formula	space group	case	method	result
H₆NC₂OCl	No. 11	-	HSE06+D3	lattice parameter a 5.803 Å; b-axis lattice constant 6.228 Å; cell length c 6.222 Å
Zr6AuSn	Pm-3	Ga substituting for Sn, 1 in 4	r²SCAN	lattice parameter a 5.546 Å; average distance from the dopant site to its 12 nearest neighbors 3.076 Å; change in cell volume per atom -0.929 %
α-TiAu	-	Au-site Re, 1 out of 16	r²SCAN	lattice parameter a 3.346 Å; cell length c 6.019 Å; average distance from the dopant site to its 14 nearest neighbors 3.013 Å; change in cell volume per atom 0.095 %
ε-Fe₅Al₈	-	Fe-site Bi (13-fold site), 1 out of 10	r²SCAN	lattice parameter a 8.986 Å; average distance from the dopant site to its 13 nearest neighbors 2.919 Å; change in cell volume per atom 7.490 %